Calculated properties

Within binary-encounter-Bethe (BEB) theory on Hartree-Fock orbitals with an ωB97M-V threshold, gaseous GeF2I2 (name: difluorodiiodogermane) (remark: not checked against measurements) is found to have a peak total electron-impact ionization cross section of 13.3 Å² and an electron energy at the peak of the ionization cross section of 68 eV.